Calculated properties

compound; system; method; remark; base-10 logarithm of the per-site rate (s⁻¹, per free site) of barrier crossing from the gas at 1 Torr and 100 °C; base-10 logarithm of the per-site rate (s⁻¹, per free site) of barrier crossing from the gas at 1 Torr and 200 °C; base-10 logarithm of the per-site rate (s⁻¹, per free site) of barrier crossing from the gas at 1 Torr and 300 °C; base-10 logarithm of the per-site rate (s⁻¹, per free site) of barrier crossing from the gas at 1 Torr and 400 °C; log10[k(100 °C)/s⁻¹], starting from the adsorbed state; log10[k(200 °C)/s⁻¹], starting from the adsorbed state
α-cristobalite SiO2(101) with 4.9 single silanols per nm²; "reaction O-Ni(acac)* + H2O → O-Ni(OH)* + Hacac (co-reactant's ligand exchange; following O-H* + Ni(acac)2 → O-Ni(acac)* + Hacac; the grafted Ni is bonded to one O and one OH of the surface), 1.63 nm² cell"; transition-state theory on HSE06-D3(BJ)//r2SCAN+rVV10; "r2SCAN+rVV10 missed its lab check on barriers; the products lie above the transition state; the saddle may be that of another motion"; -12.3; -9.2; -7.2; -5.8; -11.1; -6.0